{"compound": "amorphous HfO2 surface at a coverage of 6.7 OH per nm²", "system": "Ge atom (bonded to 4 Cl, and to 2 O of the surface) of intact adsorbed GeCl4, 0.84 nm⁻² coverage", "method": "r²SCAN ΔSCF on r²SCAN+rVV10 geometries", "remark": "not checked against measurements; one small patch, and a learned potential made the glass; a 3p hole stands in for the 3d one; at best metastable, as a reacted form is lower", "Ge 3d5/2 XPS peak shift in binding energy, referenced to Ge with 4 bonded Cl neighbours in GeCl4 vapour [eV]": -2.92, "ΔBE_initial(Ge 3d5/2) vs. Ge bonded to 4 Cl in GeCl4(g) [eV]": -1.69, "final-state contribution to the Ge 3d5/2 core-level shift relative to Ge bonded to 4 Cl in gas-phase GeCl4 [eV]": -1.23}